Computed values

crystal & case & theory & remark & result \\
\hline
gaseous RuOF4 & N$_{2}$ bath gas at 100 Pa, reactant at 10 Pa & ωB97M-V//PBE0-D3(BJ) & not checked against measurements & log10 of the fraction of formula units in monomeric form at equilibrium at 100 °C 0.0; log10 of the fraction of formula units in monomeric form at equilibrium at 200 °C 0.0; log10 of the fraction of formula units in monomeric form at equilibrium at 300 °C 0.0; log10 of the fraction of formula units in monomeric form at equilibrium at 400 °C 0.0 \\
wurtzite GaN co-doped with Li (12.5% of cation sites) and Ta (12.5% of cation sites) & cell and ions relaxed to zero stress, single Ga$_{36}$Li$_{6}$Ta$_{6}$N$_{48}$ SQS cell & r2SCAN+rVV10 & - & mean net Bader charge of Ga 1.65 e; mean net Bader charge of Ta 2.52 e; mean net Bader charge of Li 0.87 e; mean net Bader charge of N -1.66 e \\
HfO$_{2}$($\bar{1}$11) (monoclinic, fluorinated, F coverage 18.3 nm⁻²) & surface Hf atom (bonded to 3 O and 4 F, and to O of the adsorbate; 2.2 Å below the adsorbate-free surface's top heavy atom) beside intact adsorbed Mo(CO)6, adsorbed at a surface density of 0.76 × 10¹⁴ per cm² & r2SCAN ΔSCF on r2SCAN+rVV10 geometries & its lab check passed, but had no case like this; the surface is metastable, as it has a lower form; a bond of the surface opens; less sure, as electrons probably drifted into a level that the hole pulls down; less sure for a transition metal in a compound & E$_{B}$(Hf 4f7/2) − E$_{B}$(substrate Hf 4f7/2) 0.90 eV; core-hole screening contribution to the Hf 4f7/2 BE shift relative to the substrate signal 0.08 eV \\
Cu$_{2}$O(100) slab with 5.6 bridge-bonded OH per nm² (native Cu oxide model) & MoCl5 adsorbed on a full inhibitor layer of bis(dimethylamino)dimethylsilane (bound by SiMe2(NMe2)2 + H* → SiC4H12N* + C2H7N; 1.4 per nm²), less one molecule per cell,, cell footprint 1.43 nm² & rev-vdW-DF2//r2SCAN+rVV10 & not checked against measurements & adsorption energy for molecular (undissociated) adsorption, negative if favourable -2.18 eV \\
a 3-atom Ag cluster on TiN(111), with a full layer of O in the places of the next N & lowest form found, unreacted with the surface & RPBE & the same calculation in r2SCAN+rVV10 missed its lab check; a cluster changed between flat and heaped in this method; an idealized termination & energy gain per atom on clustering of isolated adatoms (positive if clustering is favourable) 0.67 eV; single-atom removal energy, referenced to an isolated adatom on the surface 1.33 eV; per-atom energy with the bulk metal as zero 0.81 eV; average energy per atom needed to remove all atoms of the cluster from the surface to vacuum as free atoms 1.20 eV \\
reaction AlH(CH3CH(CH3)O)* → AlH* + CH3CH(CH3)O* on Al-terminated γ-TiAl(110) & - & optB88-vdW//rev-vdW-DF2 & this method puts whole depositions too far uphill & energy of reaction with all species adsorbed separately 0.22 eV \\
wurtzite GaN co-doped with Li (8.33% of cation sites) and Si (16.7% of cation sites) & no applied stress, one SQS realization with cell contents Ga$_{36}$Si$_{8}$Li$_{4}$N$_{48}$, uniformly poled (one domain) & r2SCAN+rVV10 & not checked against measurements & e33 0.80 C/m2; e31 -0.38 C/m2; e15 -0.28 C/m2; piezoelectric stress constant e$_{31}$,f of a clamped thin film -0.57 C/m2 \\
InGaZnO$_{4}$ quenched into the amorphous state at 3 K ps⁻¹ & O atom (bonded to 2 In, 1 Ga and 1 Zn at 1.88 to 2.22 Å), quenched, defect-free, sample ID 2 & DFT (r2SCAN) & such values missed their lab check; a learned potential made the glass & ¹⁷O NMR quadrupolar coupling parameter C_Q 2.80 MHz; electric-field-gradient (EFG) asymmetry η 0.57 \\
amorphous Al$_{2}$O$_{3}$ film surface with an areal OH density of 7.2/nm² & MoCl5 adsorbed on a full inhibitor layer of methanesulfonic acid (bound by MeSO3H + OH* → CH3SO3* + H2O; 3.6 per nm²), 1.11 nm² slab cell, gas phase at 10 Pa & transition-state theory on HSE06-D3(BJ)//r2SCAN+rVV10 & not checked against measurements; one patch of a glass that a learned potential made; the slab has a lower form; with estimated vibrations & log10 of the equilibrium fractional coverage by the intact molecule at 400 °C, ignoring reactions -6.9 \\
amorphous In-Ga oxide (In:Ga = 1:1) & Ga atom (bonded to 5 O at 1.84 to 2.18 Å), defect-free, quenched sample 1 & r2SCAN with semicore states & such values missed their lab check; a learned potential made the glass & ⁷¹Ga quadrupolar coupling constant C_Q -16.5 MHz \\
rhombohedral BaTiO$_{3}$ & B on the Ba site & hybrid DFT (HSE06) & a further charge may be stable; this method missed its lab check & highest stable charge state 1 e; minimum stable charge q$_{min}$ 0.00 e \\
MoO$_{2}$Cl$_{2}$ adsorbed on Mo(321) with an H precoverage of 10.8 nm⁻² & 1.11 nm² of surface per periodic cell & rev-vdW-DF2 & this method missed its lab check on clean surfaces; a pose with a barely broken bond is lower; an adsorbed state may be short-lived; it may split as it lands & adsorption energy E$_{ads}$ (negative = bound) -4.51 eV; adsorption energy difference from the bare surface (positive if weaker) 1.65 eV \\